Calculated properties

With BLYP, we obtain for a BaPtAuBi2(100) slab (space group No. 11) (slab thickness = 10.0 Å) a density of states within about 0.2 eV of the Fermi level of 0.450 states/eV per atom.

Calculations on the (001) surface of Y4CoPd (space group C2/c) (7.6 Å film) with DFT (r2SCAN) yield a density of states within about 0.2 eV of the Fermi level of 0.953 states/eV per atom.

With DFT (r2SCAN), we obtain for a MnPt2Sn4(0001) slab (space group No. 166) (slab thickness = 9.1 Å) a density of states within about 0.2 eV of the Fermi level of 0.394 states/eV per atom, a spin polarisation near the Fermi level of 34.80 % and a largest spin moment on one atom of 4.075 μB.

With DFT-PBEsol, we obtain for a NbCoP(010) slab (space group No. 62) (slab thickness = 5.4 Å) a density of states within about 0.2 eV of the Fermi level of 1.011 states/eV per atom.